Calculated properties

Q: What does r2SCAN give for Mg4Nb2O9 (P6_3/m)?
A: The me* is 1.17 m₀.

Task: estimate the r2SCAN+rVV10 result for C3I3As3 (R-3c) (under 3 GPa).
Answer: me* 0.57 m₀

Task: estimate the r2SCAN+rVV10 result for Pb3Sb2O8 (C2/m).
Answer: me* 0.42 m₀

Q: What does r2SCAN give for Mg2CdZn4O7 (R3m) (-4.5% uniaxial deformation along [0001])?
A: The me* is 0.23 m₀.

Task: estimate the BEEF-vdW result for CaTiGe2O7 (C2) (remark: doubtful).
Answer: me* 3.02 m₀

Q: What does HLE16 give for anti-Ruddlesden–Popper Ca4Bi2O?
A: The me* is 0.30 m₀.

Task: estimate the TASK result for CrGe2 (P6_222) (remark: doubtful).
Answer: me* 1.18 m₀

Q: What does rMGGAC give for 4H-SiC (P63mc)?
A: The me* is 0.35 m₀.
Measurements on it find an electron mass of 0.36 m_e (4H, 300 K).

Task: estimate the PBEsol result for Cs3Tl2GaO6 (C2/m) (biaxial ε∥ = +1.5%, (010) plane).
Answer: me* 0.28 m₀

Task: estimate the PBEsol result for ScTiTaO6 (P-31c).
Answer: me* 1.68 m₀

Task: estimate the r2SCAN-L result for SrAsH (R3m) (biaxial ε∥ = +0.75%, (0001) plane).
Answer: me* 0.40 m₀

Task: estimate the HSE06 result for LiBSe2 (I-42d) (-1.5% uniaxial strain along [001]).
Answer: me* 0.39 m₀

Q: What does PBEsol give for scheelite-type LuVO4 (I41/a) (+2.4% uniaxial strain along [100])?
A: The me* is 2.11 m₀.

Q: What does r2SCAN give for Ba2SnO2Te2 (P2_1/m)?
A: The me* is 0.78 m₀.

Q: What does LDA+U give for MgSnO3 (P4mm)?
A: The me* is 0.20 m₀.

Task: estimate the HSE06+D3 result for Ne (Fm-3m) (under 4.5 GPa).
Answer: me* 0.71 m₀
In the lab, Ne (solid, Fm-3m) at ambient pressure shows an electron mass of 0.5 m_e (from Wannier series of methyl iodide impurity, impurity absorption spectra).

Q: What does EV93 give for CsCl-type CsBr (Pm-3m) (biaxial ε∥ = -1.6%, (110) plane)?
A: The me* is 0.36 m₀.

Task: estimate the PBEsol+D3(BJ) result for C16H10ZnN4O2 (P-1) (remark: doubtful).
Answer: me* 6.21 m₀

Task: estimate the MGGAC result for LaScOSe2 (P4/nmm).
Answer: me* 0.49 m₀

Q: What does optB88-vdW give for HgInTeI (P3m1) (biaxial ε∥ = -1.6%, (0001) plane)?
A: The me* is 0.11 m₀.

Task: estimate the PBEsol result for K2PtBr6 (P4/mnc) (biaxial ε∥ = +2.25%, (001) plane) (remark: doubtful).
Answer: me* 0.58 m₀

Task: estimate the rev-vdW-DF2 result for GeBr4 (C2/c).
Answer: me* 0.81 m₀

Q: What does PBEsol give for Y2AsPO6 (R3m)?
A: The me* is 1.10 m₀.

Task: estimate the r2SCAN result for Hf2ZrMoO8 (P-42m) (remark: doubtful).
Answer: me* 2.14 m₀

Task: estimate the rev-vdW-DF2 result for C2HgN2Se2 (C2/m) (under 1 GPa).
Answer: me* 0.72 m₀

Task: estimate the PBEsol result for Cs2InCl5 (P4/mmm).
Answer: me* 0.62 m₀

Task: estimate the PBEsol result for BiAlB2O6 (C2).
Answer: me* 0.85 m₀

Task: estimate the HSE06 result for Rb2PbTe2 (Ibam) (biaxial ε∥ = -0.75%, (001) plane) (remark: doubtful).
Answer: me* 0.90 m₀

Q: What does MS2 give for Ag4SiGeS6 (P1)?
A: The me* is 0.20 m₀.

Task: estimate the GFN1-xTB (tight binding) result for SnGeSi4N8 (Pm) (-1% uniaxial deformation along [100]).
Answer: me* 1.55 m₀

Task: estimate the HSE06 result for K2BaSnI6 (R3) (under 4 GPa) (remark: doubtful).
Answer: me* 2.24 m₀

Task: estimate the rVV10 result for C18H4F4N4S4 (P-1) (under 1 GPa) (remark: doubtful).
Answer: me* 1.70 m₀